First-principles data

Calculations on an O atom (bonded to 1 In, 1 Ga and 1 Zn; to 2 In and 1 Zn without the defect; 3.74 Å from the defect) at an O vacancy holding two H (charge +2; as one H on metal and a hydroxyl; the missing O was bonded to 1 In and 3 Zn; nearest metals In at 2.0 Å, Zn at 2.1 Å, Zn at 2.3 Å, Zn at 2.8 Å and Zn at 3.1 Å) in amorphous In-Ga-Zn oxide (In:Ga:Zn = 3:1:1) with r²SCAN (remark: not checked against measurements; a learned potential made the glass; without the cell's charged background, about 0.2 eV higher per unit of positive charge; with the core hole its sign may differ) yield an initial-state O 1s binding-energy shift (relative to its element's mean in the defect-free film) of 0.40 eV and an initial-state O 1s binding-energy shift (relative to the same atom without the defect) of 0.65 eV.
Calculations on an In atom (bonded to 5 O at 2.09 to 2.27 Å) in amorphous indium gallium zinc oxide with an atomic ratio of In:Ga:Zn = 5:1:3 (no defects, quench #1) with r²SCAN (remark: such values missed their lab check, which had only other elements; a learned potential made the glass; the sign means little, as η is near 1) yield a quadrupole coupling C_Q of ¹¹⁵In of 221 MHz and a field-gradient asymmetry η of 0.90.
Calculations on the aqueous cleavage of the Si-O bond of SiF3-OSi(OH)2F (a cluster model of SiO2) by water (3 further explicit waters, in pure water, an alternative to the lowest path found, associative path) with ωB97M-V/SMD//B3LYP-D4 (remark: this method missed its lab check) yield a Gibbs energy barrier at 25 °C (largest rise from the reactants or any minimum reached first) of 28.3 kJ/mol.
Calculations on the gas-phase reaction Ru(chd)(CO)2 + C6H5OH → RuH(OC6H5)(chd)(CO)2 (second reactant: a molecular model of a phenolic hydroxyl; surface modeled: an oxidised carbon mask, or a resist; chd: 1,3-cyclohexadiene) with transition-state theory with Eckart tunneling on r²SCAN-D4//ωB97X-D3(BJ) (remark: not checked against measurements) yield a log10 of the rate constant in cm³ molecule⁻¹ s⁻¹ (100 °C, high-pressure limit) of -25.4, a log10 of the rate constant in cm³ molecule⁻¹ s⁻¹ (200 °C, high-pressure limit) of -23.5, a log10 of the rate constant in cm³ molecule⁻¹ s⁻¹ (300 °C, high-pressure limit) of -22.3 and a log10 of the rate constant in cm³ molecule⁻¹ s⁻¹ (400 °C, high-pressure limit) of -21.4.